First-principles data

At the DFT-r2SCAN level, Be_Si at the Si core of the basal-plane 90° Shockley partial dislocation in carborundum [P6<sub>3</sub>mc] (4H polytype, Burgers vector 1/3⟨1-100⟩, line along ⟨11-20⟩, glide plane (0001), core structure: glide set, with the double-period reconstruction, one defect per 12.3 Å of line) (remark: this method missed its lab check in Si) shows a binding energy to the dislocation (positive if they attract, Fermi level at mid-gap, charge 0 at the core and -2 in the bulk) of 1.86 eV, a binding energy to the dislocation (positive if they attract, charge 0) of 3.52 eV, a binding energy to the dislocation (positive if they attract, charge -1) of 1.82 eV and a binding energy to the dislocation (positive if they attract, charge -2) of 0.29 eV.

According to HSE06 on r2SCAN geometries, Fe on Ga's site at the As core of the Lomer edge dislocation in GaAs [F-43m] (Burgers vector 1/2⟨110⟩, line along ⟨110⟩, glide plane (001), core structure: 5/7 ring, one defect per 16.0 Å of line) (remark: the same calculation in r2SCAN missed its lab check in Si; may be much too strong, as the cell's other dislocations add to the shear; includes the potential of a charged line, which depends on the cell; the crystal between the cell's cores is strongly sheared) has a binding energy to the dislocation (positive if they attract, Fermi level 0.28 eV above the valence band) of 0.84 eV and a binding energy to the dislocation (positive if they attract, Fermi level 0.69 eV above the valence band) of 0.92 eV.

According to DFT-r2SCAN, V on Si's site at the 90° Shockley partial in Si [Fd-3m] (Burgers vector 1/6⟨112⟩, line along ⟨110⟩, glide plane (111), core structure: glide set, with the single-period reconstruction, one defect per 15.4 Å of line) (remark: this method missed its lab check; the clean core has a lower form, which was corrected for) has a binding energy to the dislocation (positive if they attract, Fermi level 0.08 eV above the valence band) of 1.44 eV and a binding energy to the dislocation (positive if they attract, Fermi level 0.59 eV above the valence band) of 1.10 eV.

According to HSE06 on r2SCAN geometries, substitutional Be on the In site at the In core of a Lomer dislocation in indium monophosphide [F-43m] (Burgers vector 1/2⟨110⟩, line along ⟨110⟩, glide plane (001), core structure: 5/7 ring, one defect per 16.7 Å of line) (remark: the same calculation in r2SCAN missed its lab check in Si; includes the potential of a charged line, which depends on the cell; the crystal between the cell's cores is strongly sheared) has a binding energy to the dislocation (positive if they attract, Fermi level 0.59 eV above the valence band) of 1.07 eV and a binding energy to the dislocation (positive if they attract, Fermi level 0.91 eV above the valence band) of 0.43 eV.